Calculated properties

DD-PBE0 on HSE06 geometries run on wurtzite GaN (space group P63mc), Mn on Ga's site next to Zn on Ga's site, charge 0, spin 3/2, about Cs symmetry, nucleus: Ga with 4 N at 1.91 to 2.00 Å, 3.2 Å from the atom with the most spin, mean of 2 alike finished: e²qQ/h for ⁶⁹Ga = 16.8 MHz, integrated spin magnetization in the atom's Voronoi volume = 0.010 electrons
PBEsol on HSE06 geometries run on beta-Ga2O3, Ca_{Ga}–N_{O} center, charge +3, spin 1/2, on the O site with 3 Ga at a mean 1.91 Å and the Ga site with 6 O at a mean 2.00 Å, about C1 symmetry, nucleus: Ga with 4 O at 1.77 to 2.02 Å, 2.6 Å from the atom with the most spin finished: e²qQ/h for ⁶⁹Ga = 55.1 MHz, integrated spin magnetization in the atom's Voronoi volume = 0.017 electrons